| formula | system | theory | remark | result |
|---|---|---|---|---|
| pristine amorphous Al₂O₃ | etch step COF2(g) → COF (on 1 Al and 1 O) + F (on 1 Al), with the surface's O-Al parted (COF2 breaking its C-F bond), simulation box with 1.11 nm² in-plane area | r2SCAN+rVV10 | one patch of a glass that a learned potential made; the saddle covers only a later part of the step | fluorine–carbon separation in the transition state for the bond that breaks 1.79 Å |
| bare hexagonal La2O3(0001) | etch step CH2F2(g) → CH2F (on 1 La and 1 O) + F (on 3 La), with the surface's La-O formed (CH2F2 breaking its C-F bond), 1.20 nm² cell | r2SCAN+rVV10 | - | fluorine–carbon separation in the transition state for the bond that breaks 1.94 Å; lower bound on the imaginary frequency of the transition state 624 cm^-1 |
| bare TiN(111), ending in Ti | etch step CH3F(g) → CH3 (on 3 Ti) + F (on 3 Ti) (CH3F breaking its C-F bond), 0.93 nm² cell | r2SCAN+rVV10 | r2SCAN+rVV10's magnetism here may be an artefact | fluorine-carbon distance in the transition-state geometry, for the bond that breaks 1.67 Å; lower bound on the imaginary frequency of the transition state 836 cm^-1 |